Calculated properties

With PBEsol, we obtain for intermetallic TiGa2Al in I-4m2 a heat of formation of -0.46 eV/atom. Calculations on As3B4GaPSb in P1 with r²SCAN yield an average distance from As to its 3 nearest neighbors of 2.097 angstrom.